DFT results

Formula	Space group	Functional	Remark	Result	measured
CaGaSb2	C2/m	r2SCAN meta-GGA	-	ΔEf -0.6 eV atom⁻¹	-
Y2Ti3B2	P2/m	r2SCAN meta-GGA	-	mass per unit volume 4.52 g/cm3; decomposition energy (negative if stable) 59 meV per atom; cohesive energy 5.40 eV atom⁻¹; N(EF) 0.72 per eV per atom	-
Sb4Po4SeS	P2/m	r²SCAN+D4	-	ΔEf -0.1 eV atom⁻¹	-
Sc2I2Br	C2/m	r²SCAN+D4	-	volume per atom 33 Å³ per atom	-
Mn2SiTe4	P-4m2	r²SCAN+rVV10	-	maximum local moment m_max 4.04 μ_B; saturation magnetization 0.00 T; energy advantage of parallel spin alignment over the best alternative arrangement -479 meV per magnetic atom	-
CsCl-type strontium oxide	-	HSE06 hybrid DFT	-	calculated band gap 4.3 eV	SrO (Fm-3m): band gap 5.8 eV
CaFe2O3	Pmmn	r²SCAN+U	-	maximum local moment m_max 3.35 μ_B; saturation magnetization 0.00 T; energy advantage of parallel spin alignment over the best alternative arrangement -41 meV per magnetic atom	-
beta-B2O3	Cmc21	r2SCAN meta-GGA	-	electronic contribution to the dielectric constant from r2SCAN 2.89	-
Ga2TaTe5	P2_1/m	r²SCAN+rVV10	the magnetic order is undecided	maximum local moment m_max 0.12 μ_B; saturation magnetization 0.01 T; spin polarization ratio at the Fermi energy (absolute value) 52 %	-
GaAlTe2	Cmc2_1	a fit to the RPA's screening (on r²SCAN's bands)	-	range-separation parameter μ 1.11 Å⁻¹	-
MnCu	P4/nmm	r2SCAN meta-GGA	-	magnetization M 0.0 μ_B/atom	-
Fe2CuGe	P4/mmm	r2SCAN meta-GGA	-	mass per unit volume 8.35 g/cm3; decomposition energy (negative if stable) 17 meV per atom; cohesive energy 4.31 eV atom⁻¹; N(EF) 0.39 per eV per atom	-
Zr3WN6	Ia-3	r²SCANh	-	calculated smallest direct gap 1.88 eV; calculated band gap including spin-orbit coupling 1.84 eV; mass per unit volume 7.25 g/cm3; decomposition energy (negative if stable) 32 meV per atom	-
BaCaSi(10-11)	P-62m	r2SCAN meta-GGA	-	surface formation energy 0.6 J/m²	-
HfMnB4	Pbam	r2SCAN meta-GGA	-	mass per unit volume 8.75 g/cm3; decomposition energy (negative if stable) 35 meV per atom; cohesive energy 6.40 eV atom⁻¹; N(EF) 0.23 per eV per atom	-
InGeSi	Cmcm	r2SCAN meta-GGA	-	magnetization M 0.0 μ_B/atom	-